First-principles data

Calculations on B3P2Sb (Imm2) with PET-OMAD-S (machine-learned potential) (remark: without LO-TO splitting) yield a maximum zone-center phonon frequency (no LO-TO splitting) of 775 cm^-1.
Calculations on the cadmium zinc telluride Cd3ZnTe4 (Amm2) (uniaxial strain ε = +3% along [100]) with vdW-DF-C09 (remark: without LO-TO splitting) yield a maximum zone-center phonon frequency (no LO-TO splitting) of 180 cm^-1.
Calculations on Sr6SnSiNF (F-43m) with DFT-PBEsol (remark: without LO-TO splitting) yield a maximum zone-center phonon frequency (no LO-TO splitting) of 393 cm^-1.
Calculations on intermetallic PdAu4Sn (C2/m) (+2.25% (010) biaxial strain) with SevenNet-l3i5 (machine-learned potential) (remark: without LO-TO splitting) yield a maximum zone-center phonon frequency (no LO-TO splitting) of 116 cm^-1.